Computed values

Task: estimate the DFT (r2SCAN) result for h-BN-like AlN with 8.33% Y substitution on the cation sublattice, layers constrained to be planar (pinned to the wurtzite polymorph's (0001) surface mesh, biaxial in-plane strain of -3%, cation disorder from a single Al44Y4N48 SQS) (remark: not checked against measurements).
Answer: energy relative to the wurtzite film 605.8 meV per formula unit

Q: What does DFT-PBEsol give for calcium and silicon co-doped AlN, hexagonal BN-like polymorph with planarity enforced, 16.7% and 16.7% of cation sites respectively (pinned to the wurtzite polymorph's (0001) surface mesh, biaxial in-plane strain of 0%, cation disorder from a single Al32Ca8Si8N48 SQS) (remark: not checked against measurements)?
A: The energy relative to the wurtzite film is 438.7 meV per formula unit.